Calculated properties

Formula & Symmetry & System & Functional & Remark & Result \\
\hline
Ag2SnFCl5 & I4mm, tetragonal & - & r²SCAN & doubtful: it relaxed to a cell whose proportions differ from the given one's by over 8% & effective mass of electrons 0.44 m₀ \\
magnesium silicide & P-62m, hexagonal & Mg_Si× (site 1 of 2), calculated in a cell of 54 atoms & GGA-PBEsol & - & D(E) averaged from about 0.4 eV below to about 0.4 eV above EF 0.277 states/eV per atom \\